Computed values

## TaNb2Mo3 (P-3m1)
r²SCAN results
shear modulus μ: 78 GPa
Young's modulus: 211 GPa

## Ti2Cu3LiO6 (#193)
r2SCAN+U results
shear modulus μ: 47 GPa
Young's modulus: 125 GPa

## β-thallium indium disulfide
r2SCAN+rVV10 results
shear modulus μ: 10 GPa
Young's modulus: 26 GPa

## clinopyroxene calcium magnesium metasilicate
r²SCAN results
shear modulus μ: 74 GPa
Young's modulus: 182 GPa
experiment: shear modulus = 67.09 GPa (diopside, single crystal, 298 K, Hill average from single-crystal elastic constants, Brillouin scattering), Young's modulus = 160.3 GPa (diopside, isotropic mean value for mineral)

## ScMgN2 (#166)
r²SCAN results
shear modulus μ: 87 GPa
Young's modulus: 223 GPa

## nickel monophosphide (#225)
r²SCAN results
shear modulus μ: 16 GPa
Young's modulus: 44 GPa

## SrSbO3 (#14)
r²SCAN results
shear modulus μ: 59 GPa
Young's modulus: 155 GPa

## Nb3LaO8 (#38)
r²SCAN results
shear modulus μ: 75 GPa
Young's modulus: 199 GPa